First-principles data

S5 Sn1 Te1 Zr2 in P1, triclinic | rVV10 | bulk modulus: 31 GPa
Co4 Sn1 Y1 in Cmmm, orthorhombic | PET-OMat-S (machine-learned potential) | bulk modulus: 106 GPa
Au2 Ba1 Ga1 Mg1 in I-4m2, tetragonal | DFT (PBEsol) | bulk modulus: 61 GPa
As1 Ga4 In2 N2 Sb3 in P1, triclinic | DFT (PBEsol) | bulk modulus: 71 GPa
Mg2 Mn2 S3 Se1 in R3m, rhombohedral | PET-OMat-S (machine-learned potential) (remark: not the ground state) | bulk modulus: 55 GPa
Cl4 Cu2 Zn1 in P-42m, tetragonal | GFN1-xTB (tight binding) | bulk modulus: 25 GPa
Ge1 P1 Ru2 Sr1 in I4mm, tetragonal | HSE06 hybrid DFT | bulk modulus: 85 GPa
S1 Se2 Te1 Zn4 in P3m1, trigonal | Stillinger-Weber (force field) | bulk modulus: 85 GPa